Calculated properties

In3GaSb4 (#121) was studied in r2SCAN with independent particles and HSE06's gap, where its polarization anisotropy of the absorption onset equals 0.03 eV, its ion-clamped dielectric constant within the independent-particle approximation (IPA) equals 13.16, its theoretical maximum solar cell efficiency for a film 500 nm thick equals 20.4 % and its abs. coeff. (589 nm) equals 20.08 per μm. ferberite (FeWO4) was studied in r2SCAN+U with independent particles and r2SCAN+U's gap, where its polarization anisotropy of the absorption onset equals 0.13 eV, its ion-clamped dielectric constant within the independent-particle approximation (IPA) equals 5.61, its abs. coeff. (589 nm) equals 1.28 per μm and its theoretical maximum solar cell efficiency for a film 30 nm thick equals 3.9 %. Within r2SCAN+U with independent particles and r2SCAN+U's gap, NiSb2O4 (#135) is found to have a polarization anisotropy of the absorption onset of 0.22 eV, an ion-clamped dielectric constant within the independent-particle approximation (IPA) of 4.95, an abs. coeff. (589 nm) of 0.00 per μm and a theoretical maximum solar cell efficiency for a film 50 nm thick of 2.3 %. Within r2SCAN+rVV10 with independent particles and HSE06's gap, Rb2AgRhBr6 (#164) is found to have a polarization anisotropy of the absorption onset of 0.18 eV, an ion-clamped dielectric constant within the independent-particle approximation (IPA) of 4.05, a theoretical maximum solar cell efficiency for a film 500 nm thick of 13.5 % and an abs. coeff. (589 nm) of 0.00 per μm. Li5AsSe4Br2 (#38) was studied in r2SCAN with independent particles and HSE06's gap, where its polarization anisotropy of the absorption onset equals 0.24 eV, its ion-clamped dielectric constant within the independent-particle approximation (IPA) equals 4.84, its theoretical maximum solar cell efficiency for a film 500 nm thick equals 12.3 % and its abs. coeff. (589 nm) equals 0.00 per μm. AgZn2InTe4 (#121) was studied in r2SCAN with independent particles and HSE06's gap, where its polarization anisotropy of the absorption onset equals 0.09 eV, its ion-clamped dielectric constant within the independent-particle approximation (IPA) equals 8.04, its theoretical maximum solar cell efficiency for a film 500 nm thick equals 27.0 % and its abs. coeff. (589 nm) equals 4.00 per μm. Sr2Hf3O8 (C2/m) (gap: HSE06, wavelength: 589, thickness: 500) was studied in r2SCAN with independent particles and HSE06's gap, where its polarization anisotropy of the absorption onset equals 0.07 eV, its abs. coeff. (589 nm) equals 0.00 per μm, its theoretical maximum solar cell efficiency for a film 500 nm thick equals 0.0 %, its ion-clamped dielectric constant within the independent-particle approximation (IPA) equals 3.47 and its Abbe number equals 46.7. YAgTe2 (#113) was studied in r2SCAN+rVV10 with independent particles and HSE06's gap, where its polarization anisotropy of the absorption onset equals 0.27 eV, its ion-clamped dielectric constant within the independent-particle approximation (IPA) equals 9.29 and its abs. coeff. (589 nm) equals 2.49 per μm. Within r2SCAN with independent particles and HSE06's gap, BaSnGe3O9 (#188) (gap: HSE06, wavelength: 589, thickness: 500) is found to have a polarization anisotropy of the absorption onset of 0.35 eV, an abs. coeff. (589 nm) of 0.00 per μm, a theoretical maximum solar cell efficiency for a film 500 nm thick of 0.0 %, an ion-clamped dielectric constant within the independent-particle approximation (IPA) of 2.89 and an Abbe number of 50.2. Within r2SCAN+rVV10 with independent particles and HSE06's gap, Tl2SnTeSe4 (#140) is found to have a polarization anisotropy of the absorption onset of 0.54 eV, an ion-clamped dielectric constant within the independent-particle approximation (IPA) of 12.32, a theoretical maximum solar cell efficiency for a film 500 nm thick of 19.6 % and an abs. coeff. (589 nm) of 20.95 per μm. Within r2SCAN with independent particles and r2SCANh's gap, Sc2(SeO3)2(SeO4) (#14) (gap: own, wavelength: 266, thickness: 500) is found to have a polarization anisotropy of the absorption onset of 0.11 eV, an abs. coeff. (266 nm) of 0.00 per μm, a theoretical maximum solar cell efficiency for a film 500 nm thick of 0.0 %, an ion-clamped dielectric constant within the independent-particle approximation (IPA) of 3.29 and an Abbe number of 36.2. In experiments on MoTe2 (P63/mmc), the electronic permittivity is 8.4 (2H, along c, 77 K, derived from reflectance at 1.6 um, liquid-nitrogen temperature). alpha-MoTe2 was studied in r2SCAN with independent particles and HSE06's gap, where its polarization anisotropy of the absorption onset equals 0.24 eV, its ion-clamped dielectric constant within the independent-particle approximation (IPA) equals 15.40, its theoretical maximum solar cell efficiency for a film 500 nm thick equals 23.6 % and its abs. coeff. (589 nm) equals 32.13 per μm. Gd3CuO6 (#2) was studied in r2SCAN+U with independent particles and r2SCAN+U's gap, where its polarization anisotropy of the absorption onset equals 0.11 eV, its ion-clamped dielectric constant within the independent-particle approximation (IPA) equals 6.18, its abs. coeff. (589 nm) equals 18.77 per μm and its theoretical maximum solar cell efficiency for a film 50 nm thick equals 12.7 %. Within r2SCAN with independent particles and HSE06's gap, K2ZnO2 (#72) (gap: HSE06, wavelength: 589, thickness: 500) is found to have a polarization anisotropy of the absorption onset of 0.27 eV, an abs. coeff. (589 nm) of 0.00 per μm, a theoretical maximum solar cell efficiency for a film 500 nm thick of 0.3 %, an ion-clamped dielectric constant within the independent-particle approximation (IPA) of 2.99 and an Abbe number of 27.0. When CdSe (phase not stated) is measured, the electronic permittivity is 6.2 (optical frequency). Within r2SCAN with independent particles and G0W0's gap, cubic CdSe (#216) (gap: G0W0, wavelength: 589, thickness: 50) is found to have a polarization anisotropy of the absorption onset of 0.00 eV, an abs. coeff. (589 nm) of 4.97 per μm, a theoretical maximum solar cell efficiency for a film 50 nm thick of 11.7 % and an ion-clamped dielectric constant within the independent-particle approximation (IPA) of 5.95. AlTa2O6 (#136) (gap: HSE06, wavelength: 589, thickness: 500) was studied in r2SCAN with independent particles and HSE06's gap, where its polarization anisotropy of the absorption onset equals 0.06 eV, its abs. coeff. (589 nm) equals 7.81 per μm, its theoretical maximum solar cell efficiency for a film 500 nm thick equals 27.8 % and its ion-clamped dielectric constant within the independent-particle approximation (IPA) equals 5.80. calcite-type FeBO3 (R-3c) (gap: own, wavelength: 1150, thickness: 200) was studied in r2SCAN+U with independent particles and r2SCAN+U's gap, where its polarization anisotropy of the absorption onset equals 0.05 eV, its abs. coeff. (1150 nm) equals 0.00 per μm, its theoretical maximum solar cell efficiency for a film 200 nm thick equals 7.7 % and its ion-clamped dielectric constant within the independent-particle approximation (IPA) equals 4.67. Ca3AlAs3 (#62) was studied in r2SCAN+rVV10 with independent particles and HSE06's gap, where its polarization anisotropy of the absorption onset equals 0.26 eV, its ion-clamped dielectric constant within the independent-particle approximation (IPA) equals 8.52, its theoretical maximum solar cell efficiency for a film 500 nm thick equals 17.9 % and its abs. coeff. (589 nm) equals 1.85 per μm. In3VO6 (R-3) was studied in r2SCAN+U with independent particles and r2SCAN+U's gap, where its polarization anisotropy of the absorption onset equals 0.31 eV, its ion-clamped dielectric constant within the independent-particle approximation (IPA) equals 4.65, its abs. coeff. (589 nm) equals 0.54 per μm and its theoretical maximum solar cell efficiency for a film 30 nm thick equals 0.35 %. Within r2SCAN with independent particles and HSE06's gap, Cu2BeSiTe4 (#82) is found to have a polarization anisotropy of the absorption onset of 0.09 eV, an ion-clamped dielectric constant within the independent-particle approximation (IPA) of 9.49, a theoretical maximum solar cell efficiency for a film 500 nm thick of 19.0 % and an abs. coeff. (589 nm) of 5.97 per μm. Within r2SCAN with independent particles and r2SCAN's gap, MnZrO3 (#161) (gap: own, wavelength: 370, thickness: 500) is found to have a polarization anisotropy of the absorption onset of 0.00 eV, an abs. coeff. (370 nm) of 10.73 per μm, a theoretical maximum solar cell efficiency for a film 500 nm thick of 5.6 %, an ion-clamped dielectric constant within the independent-particle approximation (IPA) of 4.91 and an Abbe number of 9.9. Cu2B2SeS3 (#5) (gap: HSE06, wavelength: 589, thickness: 500) was studied in r2SCAN+rVV10 with independent particles and HSE06's gap, where its polarization anisotropy of the absorption onset equals 0.22 eV, its abs. coeff. (589 nm) equals 0.00 per μm, its theoretical maximum solar cell efficiency for a film 500 nm thick equals 2.4 % and its ion-clamped dielectric constant within the independent-particle approximation (IPA) equals 7.49. Al2SiTe (I-42d) was studied in r2SCAN+rVV10 with independent particles and HSE06's gap, where its polarization anisotropy of the absorption onset equals 0.06 eV, its ion-clamped dielectric constant within the independent-particle approximation (IPA) equals 9.39, its theoretical maximum solar cell efficiency for a film 500 nm thick equals 7.8 % and its abs. coeff. (589 nm) equals 0.03 per μm. Within r2SCAN+rVV10 with independent particles and HSE06's gap, Cu2GeSeS2 (#9) is found to have a polarization anisotropy of the absorption onset of 0.22 eV, an ion-clamped dielectric constant within the independent-particle approximation (IPA) of 10.08, a theoretical maximum solar cell efficiency for a film 500 nm thick of 31.0 % and an abs. coeff. (589 nm) of 20.93 per μm. CuMnVO4 (#63) was studied in r2SCAN+U with independent particles and r2SCAN+U's gap, where its polarization anisotropy of the absorption onset equals 0.11 eV, its ion-clamped dielectric constant within the independent-particle approximation (IPA) equals 6.16 and its abs. coeff. (589 nm) equals 11.68 per μm. Cu2CdGeSe3S (#8) was studied in r2SCAN+rVV10 with independent particles and HSE06's gap, where its polarization anisotropy of the absorption onset equals 0.06 eV, its ion-clamped dielectric constant within the independent-particle approximation (IPA) equals 8.87, its theoretical maximum solar cell efficiency for a film 500 nm thick equals 30.9 % and its abs. coeff. (589 nm) equals 10.92 per μm. CuFeO3 (#148) (gap: HSE06, wavelength: 193, thickness: 500) was studied in r2SCAN+U with independent particles and HSE06's gap, where its polarization anisotropy of the absorption onset equals 0.03 eV, its abs. coeff. (193 nm) equals 102.26 per μm, its theoretical maximum solar cell efficiency for a film 500 nm thick equals 25.1 % and its ion-clamped dielectric constant within the independent-particle approximation (IPA) equals 9.92. scheelite SrWO4 (#88) (gap: HSE06, wavelength: 589, thickness: 500) was studied in r2SCAN with independent particles and HSE06's gap, where its polarization anisotropy of the absorption onset equals 0.16 eV, its abs. coeff. (589 nm) equals 0.00 per μm, its theoretical maximum solar cell efficiency for a film 500 nm thick equals 0.0 %, its ion-clamped dielectric constant within the independent-particle approximation (IPA) equals 3.65 and its Abbe number equals 40.7. Within r2SCAN+rVV10 with independent particles and HSE06's gap, InAlSb2 (#115) is found to have a polarization anisotropy of the absorption onset of 0.18 eV, an ion-clamped dielectric constant within the independent-particle approximation (IPA) of 11.47, a theoretical maximum solar cell efficiency for a film 500 nm thick of 29.6 % and an abs. coeff. (589 nm) of 7.70 per μm. Within r2SCAN with independent particles and r2SCANh's gap, KHoO2 (#166) (gap: own, wavelength: 589, thickness: 500) is found to have a polarization anisotropy of the absorption onset of 0.00 eV, an abs. coeff. (589 nm) of 0.00 per μm, a theoretical maximum solar cell efficiency for a film 500 nm thick of 0.0 %, an ion-clamped dielectric constant within the independent-particle approximation (IPA) of 3.29 and an Abbe number of 40.9. Within r2SCAN+U with independent particles and r2SCAN+U's gap, Ni2V4O9 (#9) is found to have a polarization anisotropy of the absorption onset of 0.02 eV, an ion-clamped dielectric constant within the independent-particle approximation (IPA) of 12.23, an abs. coeff. (589 nm) of 4.17 per μm and a theoretical maximum solar cell efficiency for a film 50 nm thick of 7.0 %. Within r2SCAN with independent particles and G0W0's gap, In2AlN3 (#36) (gap: G0W0, wavelength: 589, thickness: 500) is found to have a polarization anisotropy of the absorption onset of 0.04 eV, an abs. coeff. (589 nm) of 0.00 per μm, a theoretical maximum solar cell efficiency for a film 500 nm thick of 16.7 % and an ion-clamped dielectric constant within the independent-particle approximation (IPA) of 5.40.